Computed values

DFT (PBEsol) predicts that PtNiGeSi (Pm) (remark: doubtful: it includes the strain energy of another functional's geometry) has a heat of formation of -0.52 eV per atom.